Zn₂BaO₃ (Immm), ion: O, by: vacancy, directions: 3 by a learned potential (on structures that it relaxed and DFT didn't) → O vacancy migration barrier for 3D diffusion (machine-learning potential) 1.55 eV